DFT results

DFT (PBE) predicts that ZrSn3S6Te2 (Cm) (+1.2% biaxial strain in the (001) plane) has a longest Zr–X distance (X = first-shell neighbor) of 2.591 Å and an out-of-plane strain ε_⊥ for the (001) orientation of -0.489 %.